DFT results

Compound & Space group & Method & Remark & Volume per atom [Å^3/atom] \\
\hline
Mg$_2$Ta$_3$O$_8$ & #12 & PBEsol & doubtful: the cell isn't fully relaxed & 11.7 \\